* FeNiAs4 (P2/m): r2SCAN total magnetic moment per atom 0.0 μB/atom
* Rb2MnH6 (Fm-3m): r2SCAN+rVV10 maximum magnetic moment on an individual atom 2.39 μB, saturation magnetisation μ_0M_s 0.00 T, energy gain of the FM state over the most stable alternative spin configuration -1 meV per magnetic atom
* PbZr15O32 (P1): PBE0 volume per atom 12 Å³ per atom
* stannite Ag2CdSnS4, face: (0 0 1): r2SCAN+rVV10 mean specific surface energy of the Wulff polyhedron 0.55 J m⁻², area fraction of the dominant facet family in the Wulff shape 29 %, particle flatness (Wulff model) 1.41, crystal elongation from the Wulff construction 1, Wulff crystal sphericity 0.93, E_f of a 5 nm nanoparticle -0.326 eV per atom
* BaBi2O4 (C2/m): r2SCAN+rVV10 density ρ 7.78 g/cm³, energy above the convex hull of competing phases -11 meV atom⁻¹, atomization energy per atom 4.52 eV per atom
* ScCuSn (P63mc): r2SCAN modulus of elasticity in shear 62 GPa, Young's modulus of elasticity 152 GPa
* LaMg6Zn4 (20-21) surface (P-6m2): r2SCAN E_surf 1.0 J m⁻²
* Sr2Ca(PO4)2 (R-3m): an estimate of Ce³⁺'s light (r2SCAN+U ΔSCF and a learned potential's force constants) Ce(III) luminescence Stokes shift (est.) 0.63 eV, estimated bandwidth of each component of the Ce³⁺ emission doublet at 300 K 314 meV
* MgIn2Ge3Te2 (C2), neutral Te vacancy, Te-rich: r2SCAN formation energy E_f 2.7 eV
* Ti8NiCu3 (P4/mmm): r2SCAN volume per atom 15 Å³ per atom
* CeNiCu (C2/m): r2SCAN bulk modulus K 66 GPa
* In28Ga3BO48 (P-1), (-111) surface: r2SCAN E_surf 1.0 J m⁻²
* SbXe8I7F56 (100) surface (I4): r2SCAN+rVV10 E_surf 0.2 J m⁻²
* double perovskite Ba2ZnMoO6: r2SCAN heat of formation -2.6 eV per atom
* PrIn2Sn (111) surface (P4/mmm): r2SCAN workfunction 3.9 eV
* Mg2Zn7 (R-3m): r2SCAN volume per atom 16 Å³ per atom
* Ba6AgO2 (R-3): r2SCAN+rVV10 heat of formation -1.1 eV per atom
* NaSc4S5 (R-3m): r2SCAN modulus of elasticity in shear 49 GPa, Young's modulus of elasticity 122 GPa
* CuGa7Al8Sb16 (P1): HSEsol density ρ 5.01 g/cm³, energy above the convex hull of competing phases 49 meV atom⁻¹
* Sr20LuAu7O32 (I-42m): r2SCANh calculated energy gap 2.9 eV
* LiNi3Ga4 (R-3m): r2SCAN heat of formation -0.4 eV per atom
* MgRhSn4 (I4/mcm): r2SCAN+rVV10 total magnetic moment per atom 0.0 μB/atom
* Er2Mn2O7 (Fd-3m): r2SCAN modulus of elasticity in shear 126 GPa, Young's modulus of elasticity 319 GPa
* Zr2Ga3 (100) surface (Fdd2): r2SCAN E_surf 1.6 J m⁻²